## hexagonal Sr3MgCdAs2Se2 (P63mc)
r²SCAN+rVV10 results
B0: 50 GPa

## trigonal Ti2Al2C (P-3m1), (0001) slab
PET-MAD, on structures that it relaxed and DFT didn't results
remark: on (0001), next to Al
E_ads(dissociated H2, adjacent fragments, MLIP//MLIP): -0.15 eV

## orthorhombic V6Rh27Cd17Zn12Ge (Fmm2)
r²SCAN results
B0: 122 GPa

## tetragonal LaTh (P4/mmm)
r²SCAN results
E_f: 0.07 eV per atom

## Ta4PtZn2 (P6/mmm), (21-30) surface
r²SCAN results
γ_surf: 2.54 J m⁻²

## orthorhombic CsSb (Cmcm), (010) slab
r²SCAN+rVV10 results
γ_surf: 0.16 J m⁻²

## orthorhombic W3Si5B (Cmcm)
r²SCAN results
modulus of elasticity in shear: 183 GPa
tensile modulus: 440 GPa

## monoclinic Cu3Zn2TaO6 (C2/m)
the study of doping limits (r²SCAN, against HSE06's band edges) results
depth of the n-type pinning level below the bottom of the conduction band: 1.73 eV

## trigonal Ba2H3(BH4) (P3m1)
HSE results
computed Eg: 2.82 eV

## monoclinic ZrTa5C6 (C2/m)
r²SCAN results
B0: 321 GPa

## tetragonal Sc2TiAl6 (I41/amd), (001) slab
r²SCAN results
γ_surf: 1.56 J m⁻²

## trigonal Ag2Ti4O9 (P-3c1)
GGA-PBEsol results
V/N: 11.6 A^3/atom